Computed values

Hf5ZrN6 (hafnium zirconium nitride) (R32)
functional: vdW-DF2
density of states N(E) averaged over approximately EF ± 0.4 eV: 0.260 states/eV per atom

Hf4BN2 (Cmcm)
functional: HSE06
density of states N(E) averaged over approximately EF ± 0.4 eV: 0.252 states/eV per atom